Ba<sub>3</sub>MnFe<sub>2</sub>O<sub>9</sub> (P6<sub>3</sub>mc) by HSE06 → density 6.32 g/cm³
O3-type NaCrS2 (R-3m) by r²SCAN+rVV10 → density 3.28 g/cm³, energy above competing phases -110 meV/atom, cohesive energy 4.04 eV/atom; vs experiment: density 3.3 g/cm³ (caswellsilverite, calculated from cell, X-ray)
LuNpN<sub>2</sub> (P4/nmm) by r²SCAN → density 12.81 g/cm³, energy above competing phases 24 meV/atom, cohesive energy 6.35 eV/atom, states at Fermi level 0.44 per eV per atom
Ba<sub>2</sub>CoFeO<sub>6</sub> (P-3m1) by r²SCAN+U → density 6.05 g/cm³, energy above competing phases 0 meV/atom